DFT-r2SCAN gives La3AuIn2 (P4/mmm) a cell volume per atom of 29.6 Å3/atom. r²SCAN+D3(BJ)-ATM gives RaSr2Se3 (radium strontium selenide) (P-3m1) ((11-20) biaxial strain, ε = +2%) an E_strain of 6.734 meV per atom and an average in-plane stress (σxx + σyy)/2 (tensile > 0) of 1.577 GPa. TM gives Ti3Co intermetallic (P63/mmc) (remark: doubtful: it includes the strain energy of another functional's geometry) a ΔHf of 0.01 eV/atom. DFT-r2SCAN gives Ag5Cu intermetallic (P4/mmm) a ΔHf of 0.05 eV/atom. DFT-r2SCAN gives PtLi2In intermetallic (P4/mmm) (lattice parameters set to PtAu2In values) a ρλ figure of merit for basal-plane transport of 10.84 10⁻¹⁶ Ω m² and a product of resistivity and electron mean free path along the c direction of 13.14 10⁻¹⁶ Ω m². SOGGA predicts that CsSnF2Br (Cm) has a lowest optical-branch frequency at the BZ center (negative for an imaginary mode) of 46.37 cm⁻¹. evGW0@r²SCAN predicts that Cu2HgSiSe3S (Cm) has a calculated electronic band gap of 0.73 eV. DD-r²SCANH+SOC gives Ag2AlBO4 (I-4) a calculated lowest direct bandgap of 3.778 eV.